First-principles data

With PBEsol, we obtain for TlLaSTe (R3m) a bulk modulus B of 35 GPa. Calculations on rhombohedral Sr$_2$IrCu (R3m, rhombohedral) with r2SCAN yield a bulk modulus B of 30 GPa. With PET-OMat-S+D3(BJ) (machine-learned potential), we obtain for tetragonal ordered ZnS$_{0.8}$Te$_{0.2}$ (I$\bar{4}$, tetragonal) a bulk modulus B of 69 GPa. With MACE-MPA-0 (machine-learned potential), we obtain for orthorhombic Cr$_2$Fe (Cmcm, orthorhombic) a bulk modulus B of 162 GPa. With PET-OMat-S (machine-learned potential), we obtain for tetragonal NbTi$_2$Ru (P4/mmm, tetragonal) a bulk modulus B of 161 GPa. With EAM (force field), we obtain for tetragonal TaW$_2$Mo$_5$ (I4/mmm, tetragonal) a bulk modulus B of 277 GPa. With PBEsol, we obtain for SrPtO3 (Cmcm) a bulk modulus B of 160 GPa. With SevenNet-0 (machine-learned potential), we obtain for cubic Sr$_2$RuGaO$_6$ (Fm$\bar{3}$m, cubic) (remark: not the ground state) a bulk modulus B of 147 GPa. With SevenNet-l3i5 (machine-learned potential), we obtain for trigonal Pb$_5$SnS$_4$Se$_2$ (P$\bar{3}$m1, trigonal) a bulk modulus B of 51 GPa. Calculations on tetragonal YRh$_2$NiB (P4/mmm, tetragonal) with MACE-MPA-0 (machine-learned potential) yield a bulk modulus B of 159 GPa. With PBEsol, we obtain for tetragonal Au$_4$Ag (I4/mmm, tetragonal) a bulk modulus B of 163 GPa. Calculations on cubic Sc$_3$SnO (Pm$\bar{3}$m, cubic) with r2SCAN yield a bulk modulus B of 108 GPa. Calculations on cubic NaSrP (F$\bar{4}$3m, cubic) with PET-MAD-S 1.6 (machine-learned potential) yield a bulk modulus B of 35 GPa. Calculations on orthorhombic Au$_2$GeS$_3$ (Cmc2$_1$, orthorhombic) with PBEsol yield a bulk modulus B of 13 GPa. Calculations on rhombohedral ordered Sr$_{0.5}$Ca$_{0.5}$Br (R$\bar{3}$m, rhombohedral) with PET-MAD-S 1.6 (machine-learned potential) yield a bulk modulus B of 15 GPa. Calculations on BaIn2O4 (I41/amd) with PBEsol yield a bulk modulus B of 117 GPa. With PET-OMat-S (machine-learned potential), we obtain for tetragonal Ta$_8$Al$_2$SiGe (P422, tetragonal) a bulk modulus B of 190 GPa. With PBEsol, we obtain for BeHg3Te4 (P3m1) a bulk modulus B of 44 GPa. Calculations on hexagonal HfLi$_2$ (P6/mmm, hexagonal) with PBEsol yield a bulk modulus B of 40 GPa. Calculations on tetragonal Ta$_4$Mo (I4/m, tetragonal) with PET-OMAD-S (machine-learned potential) yield a bulk modulus B of 190 GPa. Calculations on cubic CaSc$_2$O$_4$ (Fd$\bar{3}$m, cubic) with PET-MAD-S 1.6 (machine-learned potential) yield a bulk modulus B of 137 GPa. With AM05, we obtain for K2CaCdSb2 (P-4m2) a bulk modulus B of 21 GPa. Calculations on CsLaLuF7 (Amm2) with SevenNet-0 (machine-learned potential) yield a bulk modulus B of 52 GPa. With PET-MAD-S 1.6 (machine-learned potential), we obtain for orthorhombic ordered Zr$_2$Se$_{0.25}$S$_{0.75}$ (Imm2, orthorhombic) a bulk modulus B of 109 GPa. With PBEsol, we obtain for Ca2Pd2Li (Immm) a bulk modulus B of 55 GPa. Calculations on tetragonal VPd$_2$Cu (P4/mmm, tetragonal) with SevenNet-l3i5 (machine-learned potential) yield a bulk modulus B of 138 GPa. With PBEsol, we obtain for CaYNi2As2 (P-3m1) a bulk modulus B of 97 GPa. With PBEsol, we obtain for rhombohedral Sc$_2$MoGa$_3$ (R$\bar{3}$m, rhombohedral) a bulk modulus B of 117 GPa. Calculations on tetragonal HfSc$_3$Pd$_2$Au$_6$ (I4mm, tetragonal) with PBEsol yield a bulk modulus B of 149 GPa. Calculations on cubic MnNi$_7$ (Fm$\bar{3}$m, cubic) with MACE-MPA-0 (machine-learned potential) yield a bulk modulus B of 198 GPa. With MACE-MPA-0 (machine-learned potential), we obtain for orthorhombic LaAg$_2$Pt$_3$ (Cmmm, orthorhombic) a bulk modulus B of 118 GPa. Calculations on rhombohedral Sc$_2$InAlN$_4$ (R3m, rhombohedral) with PBEsol yield a bulk modulus B of 213 GPa.